r2SCAN+rVV10 gives C6H6AgN3O5 in P-1 a mean net atomic charge of Ag from Bader analysis of 0.69 e, a mean net atomic charge of C from Bader analysis of 0.55 e, a mean net atomic charge of O from Bader analysis of -0.83 e, a mean net atomic charge of N from Bader analysis of -0.60 e and a mean net atomic charge of H from Bader analysis of 0.33 e.

HSE06 gives C15H10ClNO in No. 2 a calculated electronic band gap of 4.01 eV.

HSE06 gives ZrTa2N4 in No. 63 a calculated electronic band gap of 0.00 eV.

r2SCAN+U predicts that CeCr(AsO4)2 in No. 147 has an As–O nearest-neighbor distance of 1.68 Å, a Cr–O nearest-neighbor distance of 1.96 Å and a Ce–O nearest-neighbor distance of 2.65 Å.

r2SCAN predicts that K2AgGeBr5 in Cmc21 has a r2SCAN Eg w/o SOC of 2.16 eV.

r2SCAN+rVV10 shifted to the HSE06 gap gives ordered MgI0.5Cl1.5 in No. 164 a photon energy hν at the 1 per micron onset of direct absorption of 5.85 eV, a calculated absorption threshold measured from the band-gap energy of 0.09 eV, a photon energy hν at the 10 per micron onset of direct absorption of 6.48 eV, a direct absorption coefficient at 589 nm of 0.00 per μm and a theoretical maximum power conversion efficiency of a 0.5 μm thick solar cell from direct absorption of 0.0 %.

r2SCAN gives La2AlSn2 in No. 12 a K0 of 55 GPa.

r2SCAN gives Y2PdPtIn4 in No. 38 a reflectance at a wavelength of 450 nm of 52 %, a reflectance at a wavelength of 550 nm of 52 %, a reflectance at a wavelength of 633 nm of 56 % and a reflectance at a wavelength of 650 nm of 57 %.

r2SCAN+U gives RbFePaO5 in No. 15 a heat of formation of -2.52 eV per atom.

r2SCAN predicts that HfZr2FeCu2Al3 in No. 38 has a Cu–Al nearest-neighbor distance of 2.49 Å, a Fe–Al nearest-neighbor distance of 2.56 Å, a Hf–Fe nearest-neighbor distance of 2.61 Å and a Zr–Fe nearest-neighbor distance of 2.67 Å.

r2SCAN+rVV10 gives RbAuBr3 in No. 12 a rate of change of the band gap with pressure of -291 meV/GPa, a calculated volume deformation potential of the band gap aV of 5.28 eV, a calculated logarithmic volume derivative of the minimum direct bandgap of 5.20 eV and a B of 18.1 GPa.

r2SCAN predicts that Gd6H2C3O in No. 12 has a maximum ρλ over the transport axes of 81.4 ×10⁻¹⁶ Ω m² and a transport spin polarisation of 80 %.